Calculated properties

[HSE06//r2SCAN+rVV10] initially bare α-MoO3(010), after replacing 3.1 O per nm² by 2 Cl each, reaction O(surface) + Cl2(g) → 2 Cl(surface) + 1/2 O2(g), 1.29 nm² cell (remark: not checked against measurements; a rebuilt layer, which a real surface needn't reach; the slab may be too thin): mean reaction energy between zero coverage and this coverage = 0.68 eV
[HSE06] alpha-quartz SiO₂ (P3₂21), Zr-Ge pair (Zr_Si–Ge_Si), charge -1, spin 1/2, about C1 symmetry, nucleus: Ge with 4 O at 1.80 to 1.95 Å, part of the defect and with the most spin (remark: a lower, rearranged state exists): nuclear quadrupole coupling constant C_Q of ⁷³Ge = 40.1 MHz, asymmetry parameter η = 0.54, atomic spin population (Voronoi partitioning) = 0.536 electrons, s contribution to the site's PAW-sphere spin magnetisation = 0.218 electrons, p-projected spin magnetization within the atom's PAW sphere = 0.141 electrons, N_d↑ − N_d↓ in the atom's PAW sphere = 0.012 electrons
[PBEsol with a finer k-mesh on r2SCAN+rVV10 geometries] shorted capacitor of polar (Pca21) Hf0.5Zr0.5O2 (001) on Ti-ended TiN(111) and under RuAl(110), 8 cation planes thick, ordered alloy, rock-salt TiN and CsCl-type RuAl strained to fit the film, abrupt single-domain model, polarization counted from cubic fluorite (remark: not checked against measurements): net energy change on reversing the polarization from down to up = -0.70 J m⁻²
[r2SCAN+rVV10//rev-vdW-DF2] NH₂* → NH* + H* on Ru(101̄5) precovered with 8.9 × 10¹⁴ NH cm⁻², simulation cell of 1.35 nm² in the surface plane (remark: the same calculation in rev-vdW-DF2 missed its lab check on clean surfaces' barriers; the layer rearranges into a higher form than its reference, and a lower one may exist): reverse barrier referenced to the products adsorbed separately = 1.22 eV
[r2SCAN] substitutional Mg at the Ga dangling-bond site (three N neighbours) near the interface between SiO₂ and the polar faces of Al₀.₂₅Ga₀.₇₅N, 0.6 Å deep in Al₀.₂₅Ga₀.₇₅N, measured from interface 1, its cation face (0001) adjoining SiO₂ (remark: one site in one model; shallow levels aren't counted): lowest-energy charge state over the entire Al₀.₂₅Ga₀.₇₅N bandgap = 0.00 e
[HSE06] beta-Ga₂O₃, Sn-Li pair (Sn_Ga–Li_Ga), charge 0, spin 1/2, on the Ga site with 6 O at a mean 2.00 Å and the Ga site with 6 O at a mean 2.00 Å, about C1 symmetry, nucleus: O with 2 Ga at 1.80 Å and 1 Li at 1.97 Å, 2.91 Å from the atom with the most spin: isotropic ¹⁷O hyperfine constant A_iso = -8.84 MHz, ¹⁷O anisotropic HFCC A_aniso (A∥ = A_iso + 2A_aniso) = -5.98 MHz, e²qQ/h for ¹⁷O = 5.75 MHz, asymmetry parameter η = 0.57, atomic spin population (Voronoi partitioning) = 0.033 electrons, s contribution to the site's PAW-sphere spin magnetisation = 0.001 electrons
[harmonic transition-state theory on optB88-vdW//rev-vdW-DF2] the reaction SiCl3N(CH3)2* → N(CH3)2* + SiCl3* on Si-terminated ZrSi2(021) (axes c < a < b) (remark: the same calculation in rev-vdW-DF2 missed its lab check on barriers; a lower path, on which other bonds change too, may exist; only an estimate, as no saddle converged): log10(k_1/s⁻¹), forward step, T = 200 °C = -2.6, log10(k_1/s⁻¹), forward step, T = 300 °C = 0.0, log10(k_1/s⁻¹), forward step, T = 400 °C = 1.9, log10 of the backward rate constant in site⁻¹ s⁻¹ at 300 °C and unit coverages = -9.8, log10 γ at 300 °C, γ = reaction probability per gas-surface collision = -10.8
[ωB97X-D3(BJ)] gaseous Sc(N(CH3)2)2I: μ_tot = 3.73 D
[HSE06] monoclinic HfO₂ (P2₁/c), W-Sn pair (W_Hf–Sn_Hf), charge -2, spin 1, about C1 symmetry, nucleus: O with 2 Hf at 2.05 to 2.09 Å and 1 W at 2.08 Å, 2.08 Å from the atom with the most spin: ¹⁷O A-tensor eigenvalue of smallest magnitude = 2.71 MHz, intermediate-magnitude principal value of the ¹⁷O hyperfine tensor = -3.21 MHz, ¹⁷O A-tensor eigenvalue of largest magnitude = 7.47 MHz, core spin-polarisation contribution to A_iso(¹⁷O) = 2.19 MHz
[ωB97M-V//ωB97X-D3(BJ)] gas-phase reaction MoO₂(NH₂)Br + NH₃ → MoO₂(NH₂)₂ + HBr: Eckart tunneling correction factor for the highest transition state at 100 °C = 1, Eckart tunneling correction factor for the highest transition state at 200 °C = 1, Eckart tunneling correction factor for the highest transition state at 300 °C = 1, Eckart tunneling correction factor for the highest transition state at 400 °C = 1
[DD-RSH-CAM] Mg₃CdTe₄ (P4̄3m), Re replacing Mg, chemically ordered alloy (remark: spin-orbit coupling matters here, and is left out; less sure for a partly filled d or f shell; a charge may not be stable): (3+/2+) CTL above the VBM = 0.04 eV, (3+/2+) CTL below the CBM = 3.31 eV, acceptor ionization energy (0/−) = 3.30 eV, (0/−) CTL below the CBM = 0.06 eV
[transition-state theory on r2SCAN+rVV10] bare anatase TiO₂ (101) slab, reaction SiCl3* → SiCl2* + Cl* (further dissociation; following Si2Cl6 → SiCl3* + SiCl3*; the grafted Si is bonded to one O of the surface; SiCl3 = trichlorosilyl), 1.16 nm² slab cell (remark: not checked against measurements; other bonds change too): log10(k/s⁻¹) from the start of the reaction path at 100 °C = -9.4, log10(k/s⁻¹) from the start of the reaction path at 200 °C = -4.9, log10(k/s⁻¹) from the start of the reaction path at 300 °C = -1.9, log10(k/s⁻¹) from the start of the reaction path at 400 °C = 0.2
[r2SCAN+rVV10 on r2SCAN geometries] Cu (Fm3̄m), (100) cleavage with Be replacing Cu atoms at the fracture plane, Γ_Be = 3.92 nm⁻² (1 per 4 primitive 2D cells), cell charge q = 0, cleaved between atomic planes spaced by 1.79 Å (remark: not checked against measurements): change in unrelaxed cleavage energy per Be atom with respect to the pristine crystal = 0.12 eV, peak cohesive stress in unrelaxed cleavage, approximated by the stress at r2SCAN's peak-stress opening = 25.4 GPa, relative change in peak traction compared with the pure crystal, estimated at the r2SCAN peak opening = 0.7 %
[HSE06+rVV10 on r2SCAN+rVV10 geometries] single Zr atom on freestanding 1T-ZrS₂ monolayer with two S vacancies at nearest sites on opposite faces (remark: the same calculation in r2SCAN+rVV10 missed its lab check; the empty opening is metastable): binding energy at the most stable site, relative to the free atom (positive = bound) = 6.57 eV, transition-state energy for penetration relative to the free atom = -4.17 eV, energy change from an adatom on the pristine sheet to the most stable site = -1.00 eV, E_TS for penetration vs. adatom on the pristine sheet = 1.40 eV
[LAK on r2SCAN geometries] non-crystalline In-Ga oxide of metal composition In:Ga = 2:1, In atom (bonded to 5 O and 1 H; to 5 O without the defect; 1.98 Å from the defect) at interstitial H (charge -1; as H on metal; nearest metals In at 1.8 Å, In at 2.0 Å, Ga at 2.7 Å, In at 3.5 Å and In at 3.6 Å) (remark: such values missed their lab check, which had only other elements; a learned potential made the glass; usually not the lowest form at this charge; includes a lasting rearrangement of the glass): quadrupole coupling constant C_Q of ¹¹⁵In = -220 MHz
[PBEsol] polar orthorhombic (Pca21) Hf₀.₅Zr₀.₅O₂ with Ga on 3.12% of the cation sites and P on 3.12% of the cation sites, zero stress, single Hf₁₅Zr₁₅GaPO₆₄ SQS, homogeneous polarization switching via Pbcm, O ions crossing the cation planes (remark: not checked against measurements): polarisation switching barrier = 151.8 meV per formula unit, energy of the switched state relative to the initial state, with the dopant sites unchanged = 2.3 meV per formula unit, ferroelectric polarization P_s along c, half of the total reversal 2P_s = 76.5 μC cm⁻²
[rev-vdW-DF2] P diffusion into the Si-terminated TaSi₂(101̄2) surface, 1.0 P atoms per nm², from the lowest-energy adsorption site to the lowest-energy subsurface site at depth ≤ 2.15 Å (remark: not checked against measurements; rough, as the saddle is mainly a motion of other atoms): zero-point energy correction to the barrier = 0 eV, rate prefactor ν at 300 °C = 3.6e+12 s⁻¹
[r2SCAN] non-crystalline In-Ga oxide of metal composition In:Ga = 1:2, Ga atom (bonded to 4 O; 3.23 Å from the defect) at interstitial H (charge -1; as a hydroxyl; nearest metals Ga at 2.4 Å, Ga at 2.5 Å, Ga at 2.5 Å, In at 2.9 Å and Ga at 3.2 Å) (remark: not checked against measurements; a learned potential made the glass; metals trap two of the electrons, and in HSE06 such forms are almost never as stable as charge +1; without the cell's charged background, about 0.2 eV higher per unit of positive charge; with the core hole its sign may differ): Ga 1s binding energy shift without final-state effects, relative to the Ga average in the defect-free film = -0.38 eV, initial-state gallium 1s core-electron binding energy minus that of the same atom without the defect = -0.29 eV
[ωB97M-V//r2SCAN+rVV10] amorphous form of ZrF₄, reaction ZrI4* → Zr vacancy + ZrI4(g) at a top Zr atom (originally bonded to 6 F), lateral cell area of 1.39 nm² (remark: not checked against measurements; one site of one small amorphous model): etch product desorption energy = 1.34 eV
[PBEsol ΔSCF on r2SCAN geometries] 3C-GaP, Te-Mg pair (Te_P–Mg_Ga), charge 0, atom: Te with 3 Ga at 2.61 Å and 1 Mg at 2.72 Å, part of the defect (remark: such values missed their lab check, which had only other elements; one k-point can split like atoms by about 0.3 eV): Te 3d core-level binding energy shift relative to substitutional Te on the P site in charge state +1 = -0.52 eV
[PBEsol] Cu₃Sn (Pmmn), Strukturbericht D0_a, b < c < a setting, stretched along [001] under uniaxial stress: σ_true at 15% tensile strain = 6.76 GPa, σ_true at 17.5% tensile strain = 6.51 GPa
[r2SCAN+rVV10//rev-vdW-DF2] reaction Mo(PhMe)2* → Mo(cyclo[C(CH2)CHCHCHCHCH])(PhMe)* + H* on Mo(110) precovered with 9.1 O per nm², simulation cell of 1.75 nm² in the surface plane (remark: this method puts whole depositions too far uphill; includes a transfer of charge that depends on the cell, and is probably overstated): reaction energy for separately adsorbed reactants and products = -1.78 eV
[r2SCAN+rVV10] organosilicate glass (SiCOH) with CH3/Si = 1 (Si₂₂C₂₂O₃₃H₆₆ model), reaction Si-CH3 + HBr → Si-Br + CH4 of one molecule with one Si-CH3 bond, d(Si–C) = 1.84 Å for a single typical bond, Si–O = 1.62, 1.63, 1.63 Å and Si–C = 1.84 Å at the attacked Si, leaving C bound to 3 H and 1 Si at 111°, 111°, 111° to the bond (remark: this method missed its lab check on reaction energies; the glass is a bond-switching model): reaction Gibbs energy including by-product desorption to the gas phase at 25 °C and 1 bar of each gas = -0.91 eV, reaction Gibbs energy including by-product desorption to the gas phase at 400 °C and 1 bar of each gas = -0.87 eV, reaction Gibbs energy including by-product desorption to the gas phase at 900 °C and 1 bar of each gas = -0.78 eV
[RPBE-D3(0) on r2SCAN+rVV10 geometries] one Si atom on freestanding h-BN monolayer with a 4-atom nanopore (one B and its 3 nearest neighbours missing) (remark: barely checked against measurements): binding energy at the most stable site (relative to the free atom, positive if bound) = 2.41 eV, lowest-energy-site energy relative to adsorption on the pristine layer = -1.76 eV